Simulation summary

Within optPBE-vdW, Pd-site Ni in InPd2Y2 [#127] (1 in 12) is found to have an electronic density of states near the Fermi level (within about 0.4 eV) of 0.620 states/eV per atom.

Y-site Ta in Ir2Mg3Y3Zn [#157] (1 in 9) was studied in r²SCAN, where its electronic density of states near the Fermi level (within about 0.4 eV) equals 0.630 states/eV per atom.

Within r²SCAN+SOC, In-site Y (11-fold site) in In3Pd2 [#164] (1 in 18) is found to have an electronic density of states near the Fermi level (within about 0.4 eV) of 0.289 states/eV per atom.

Si-site Ga (4-fold site) in Ir2PuSi2 [#129] (12.5% Ga) was studied in PBEsol (remark: not the ground state), where its electronic density of states near the Fermi level (within about 0.4 eV) equals 1.691 states/eV per atom, its near-EF spin polarization equals 69.96 %, its total magnetization of the cell equals 20.23 Bohr magnetons and its largest single-site spin moment (m_max) equals 4.767 Bohr magnetons.

SeTe7TiZr3 [#156] was studied in HSE06+D3(BJ), where its electronic density of states near the Fermi level (within about 0.4 eV) equals 0.246 states/eV per atom.

Pd-site Cu in AlNi4PPd [#123] (1 in 4) was studied in HSE06, where its electronic density of states near the Fermi level (within about 0.4 eV) equals 0.198 states/eV per atom.

Rh-site Ir (11-fold site) in AsRh5Ti [#123] (1 in 20) was studied in WC, where its electronic density of states near the Fermi level (within about 0.4 eV) equals 0.826 states/eV per atom.

Y2IrRh3Ge4 [P-4m2] was studied in PBEsol, where its electronic density of states near the Fermi level (within about 0.4 eV) equals 0.455 states/eV per atom.

A substitutional Li atom in hcp silver [#194] (6.25% Li) was studied in optPBE-vdW, where its electronic density of states near the Fermi level (within about 0.4 eV) equals 0.287 states/eV per atom.

Within PBEsol, N3Ti4Zn [#194] is found to have an electronic density of states near the Fermi level (within about 0.4 eV) of 0.468 states/eV per atom, a VRH shear modulus G of 127.1 GPa, a VRH-averaged elastic modulus E of 315.1 GPa, an elastic stiffness c11 of 403.2 GPa, an elastic stiffness c12 of 105.2 GPa and an elastic stiffness c13 of 120.3 GPa.

RuRh5Pd2 [I4/mmm] was studied in HSE06, where its electronic density of states near the Fermi level (within about 0.4 eV) equals 0.966 states/eV per atom.

Al2Si2Sr3 [#12] was studied in MS0, where its electronic density of states near the Fermi level (within about 0.4 eV) equals 0.270 states/eV per atom.